Calculated properties

Q: What does LDA on r2SCAN+rVV10 geometries give for Sc in place of Al at the 180° domain wall on (21-30) in wurtzite AlN (an IDB* with a kink every 2½ cells, whose step moves those kinks, at -2% biaxial strain across the polar axis, charge 0, one defect per 81 Å² of wall) (remark: not checked against measurements)?
A: The binding energy to the wall (positive if they attract) is 0.031 eV and the size of its energy difference between the two domains is 0.000 eV.

Q: What does transition-state theory on rev-vdW-DF2//r2SCAN+rVV10 give for the reaction AlMe2(OiPr) → AlCH3* + CH3* + C3H7O* (in which further bonds part too; AlMe2(OiPr) = isopropoxodimethylaluminium) on clean Co(0001) (0.84 nm² surface unit cell, gas-phase pressure of 10 Pa) (remark: this method missed its lab check on sticking probabilities; a higher saddle may lie on the way; a lower path may exist; other bonds change too; with estimated vibrations)?
A: The log10 of the rate constant of the reaction from the adsorbed state in s⁻¹ (250 °C) is 5.0.

Q: What does r2SCAN+rVV10 give for the band of the skeletal bend at C bonded to Mo and O (mixed with the skeletal bend at Mo bonded to five C and O; the 2nd highest in wavenumber of 4 such; 3 modes per cell) at the reacting site after the step Mo(CO)6 → Mo(CO)5* + CO on alpha-cristobalite SiO2 (101) surface carrying 4.9 × 10¹⁴ single silanols/cm² (lateral cell size 1.6 nm²) (remark: the product may have lower forms)?
A: The share of the named motion in the band is 62 %.

Q: What does r2SCAN on HSE06 geometries give for the iron–vacancy complex (Fe_Ga–V_Ga) in hexagonal GaN (charge -3, spin 5/2, about C1 symmetry, nucleus: Ga with 4 N at 1.92 to 1.96 Å, 3.2 Å from the atom with the most spin, the higher in isotropic coupling's size of 2 such) (remark: the isotropic part lacks core polarization; in a test radical the isotropic part was over 25% off the all-electron value)?
A: The isotropic ⁶⁹Ga hyperfine coupling a is 9.17 MHz and the axial ⁶⁹Ga hyperfine coupling b (A∥ = a + 2b) is 0.80 MHz.

Q: What does r2SCAN+rVV10 give for wurtzite GaN with 8.33% Mg and 8.33% Zr on the cation sublattice ((0001) film, equibiaxial strain -2%, one SQS realization, cell contents Ga40Mg4Zr4N48) (remark: not checked against measurements)?
A: The longitudinal sound speed along c at open circuit is 7.90 km/s.

Q: What does scalar-relativistic PBE0 give for a free pair of neutral nickel and lanthanum atoms (most stable electronic state found, E = 0 for the dissociated atoms) (remark: not checked against measurements)?
A: The interaction energy (0.7 Å apart) is 699.9 eV, the interaction energy (0.8 Å apart) is 409.6 eV, the interaction energy (0.9 Å apart) is 238.8 eV, the interaction energy (1 Å apart) is 140.2 eV, the interaction energy (1.1 Å apart) is 83.38 eV and the interaction energy (1.2 Å apart) is 49.86 eV.

Q: What does DD-RSH-CAM give for gold in an interstitial position in CuAu-I GaAlAs2 (ordered alloy) (remark: a lower state may be missing; this method missed its lab check)?
A: The highest stable charge is 1 e and the lowest stable charge is -1 e.

Q: What does HSE06 on r2SCAN geometries give for a Ga atom (bonded to 4 O; to 5 O without the defect; 2.20 Å from the defect) at an O vacancy (charge 0; the missing O was bonded to 1 In, 1 Ga and 2 Zn; nearest metals Zn at 2.1 Å, Ga at 2.2 Å, In at 2.3 Å, Zn at 2.4 Å and Zn at 3.0 Å) in amorphous InGaZnO4 of low density (4.75 g/cm³) (remark: such values missed their lab check; a learned potential made the glass)?
A: The quadrupole coupling C_Q of ⁷¹Ga is 27.9 MHz.

Q: What does ωB97M-V//ωB97X-D3(BJ) give for the gas-phase ion-pair formation e⁻ + ZnMe(dmae) → ZnMe⁻ + dmae⁺ (rearranged) + e⁻ (dmae: 2-dimethylaminoethoxo) (remark: not checked against measurements)?
A: The thermochemical threshold energy at 0 K is 8.23 eV.

Task: estimate the ωB97M-V//PBE0-D3(BJ) in PySCF result for the gas-phase reaction GeH3(NHtBu) → GeH3 + NHtBu (remark: not checked against measurements).
Answer: bond dissociation enthalpy at 298 K 328.0 kJ/mol

Q: What does RPBE//rev-vdW-DF2 give for CHCHCHCHCHCHO* on Rh(111) (remark: the same calculation in rev-vdW-DF2 missed its lab check)?
A: The formation energy (against CH4(g), H2O(g) and H2(g)) is 7.96 eV.

Task: estimate the HISS + transition-state theory with r2SCAN prefactors result for oxygen vacancy in amorphous Ga–Zn–O (Ga:Zn = 2:1) (averaged over sites) (remark: a learned potential made the glass; not checked against measurements).
Answer: log10 of the lowest-barrier hop's rate per second (charge +2, the vacancy moves, at 100 °C) 1.1, log10 of the lowest-barrier hop's rate per second (charge +2, the vacancy moves, at 250 °C) 4.6 and log10 of the lowest-barrier hop's rate per second (charge +2, the vacancy moves, at 400 °C) 6.5

Q: What does PBEsol give for ordered Mg-for-Al substitution (1 per 8 Al sites) in AlN (P63mc, hexagonal) (hexagonal wurtzite, P3m1-symmetric Al7MgN8 cell with no net charge, stretched along [0001], free of lateral and shear stress) (remark: not checked against measurements; earlier instabilities weren't tested)?
A: The ideal tensile strength (first peak of the true stress) is 37.0 GPa, the engineering tensile strain at the peak stress is 15.6 % and the change in the ideal tensile strength from the pure host's is -10.0 %.

Task: estimate the HSE06 result for tungsten replacing scandium in ScAl7N8 (Cm, monoclinic) (ordered alloy).
Answer: highest stable charge 3 e and lowest stable charge -2 e

Q: What does r2SCAN+rVV10 give for the reaction GeH2* → GeH* + H* (decomposition of an adsorbed fragment; the group's H moves to a surface Ge atom that is bonded to its site) bridging neighbouring atoms of two dimers in one row (Si and Si) on otherwise clean Si0.5Ge0.5(001)-(2×1) coherently strained to Si (−2.0% strain) (2.36 nm² slab cell) (remark: a state with two lone dangling bonds may have a lower, spin-polarized form; one random arrangement of the alloy; other bonds change too)?
A: The length of the new H-Ge bond in the product is 1.54 Å.

Q: What does DD-PBE0 on HSE06 geometries give for carbon replacing oxygen in m-ZrO2 (Q = +2, S = 1, O site, CN 3, avg. d(O–Zr) = 2.09 Å, ~C1) (remark: such values missed their lab check; this charge is never the stable one; the ground state is unsure; not corrected for spin contamination; values under 150 MHz may be the supercell's)?
A: The zero-field splitting D (spin-spin part only) is 15959 MHz and the size of the zero-field splitting E (spin-spin part only) is 83 MHz.

Q: What does r2SCAN on r2SCAN+rVV10 geometries give for one HCl molecule in methyl-terminated OSG (SiCOH) with Me/Si = 1.0 (Si22C22O33H66 cell) (at the bottleneck of one simulation cell, centered 1.44 Å from the nearest atom of the unperturbed glass, shortest guest–host contact H···O 1.96 Å) (remark: not checked against measurements; the glass is a bond-switching model; a lower path may be missing; the top is approximate, as no saddle converged)?
A: The barrier to permeation (highest point of the easiest path through the glass, relative to the free gas) is 0.24 eV and the barrier to diffusion (highest point of the easiest path through the glass, relative to the lowest site) is 0.52 eV.

Q: What does HSE06-D3(BJ)//r2SCAN+rVV10 give for the reaction PH3(g) + Cl* → PH2* + HCl(g) (exchange with a surface group; the two bonds swap partners) at a surface Si atom on Cl-covered Si(001)-2×1 (2.36 nm² cell) (remark: not checked against measurements; includes a rearrangement after desorption)?
A: The desorption energy of the gaseous product is -0.25 eV.

Task: estimate the r2SCAN+rVV10 result for wurtzite AlN with 8.33% B and 8.33% Lu on the cation sublattice (zero pressure, one Al40B4Lu4N48 SQS, single-domain state) (remark: not checked against measurements).
Answer: piezoelectric constant e33 1.60 C/m², piezoelectric constant e31 -0.50 C/m², piezoelectric constant e15 -0.28 C/m² and piezoelectric constant e31,f of a clamped film -1.08 C/m²

Q: What does rev-vdW-DF2 give for CH3O* → HCHO* + H* on Ru(10-15) (remark: not checked against measurements)?
A: The reaction energy (each species adsorbed separately) is -0.09 eV.

Q: What does r2SCAN on r2SCAN+rVV10 geometries give for reacted MoF6 (split into F4Mo (on W) and 2 × F (on W)) on clean W(110) (0.88 nm⁻² coverage) (remark: other products may be lower)?
A: The work function with the adsorbate is 5.16 eV.

Task: estimate the ωB97M-V/SMD//B3LYP-D4 result for the cleavage of the Ge–O bond by aqueous HF2⁻ in the GeF3-OGe(OH)3 cluster model of GeO2 (3 additional explicit H₂O, etchant at 1 mol L⁻¹, associative reaction path) (remark: this method missed its lab check).
Answer: electronic energy of the reactant complex relative to the separated reactants -52.4 kJ/mol, electronic energy of the first intermediate relative to the separated reactants (adduct) -137.2 kJ/mol, electronic energy of the second transition state relative to the separated reactants (Ge-O forms) -124.5 kJ/mol, electronic energy of the second intermediate relative to the separated reactants (adduct) -166.1 kJ/mol, electronic energy of the third transition state relative to the separated reactants (Ge-O breaks and 3 H transfers) -121.8 kJ/mol and electronic energy of the product complex relative to the separated reactants -189.0 kJ/mol

Task: estimate the ωB97X-D3(BJ) result for gaseous Al(OSiH2OSiH2OH)(CH3)2.
Answer: dipole moment 3.28 D

Q: What does HSE06 on r2SCAN geometries give for an O atom (bonded to 1 In, 1 Ga and 2 Zn; 3.41 Å from the defect) at an O vacancy holding one H (charge +1; as H on metal; the missing O was bonded to 1 Ga and 2 Zn; nearest metals Ga at 1.9 Å, Zn at 2.0 Å, Zn at 2.3 Å, In at 3.0 Å and Ga at 3.4 Å) in amorphous In-Ga-Zn oxide (In:Ga:Zn = 5:1:3) (remark: such values missed their lab check; a learned potential made the glass)?
A: The quadrupole coupling C_Q of ¹⁷O is -4.61 MHz.